Formula  Space group  System  Theory  Remark  Result
high-temperature barium metasilicate  -  ε$_{biax}$ = -3.6% in the (100) plane, all other strains zero  M05  -  calculated direct gap E$_g$,dir 8.178 eV
Ag2ZrCl6  R-3  -  PET-MAD-S 1.6+D3(BJ) (machine-learned potential)  without LO-TO splitting  highest optical phonon frequency at Γ 320 cm-1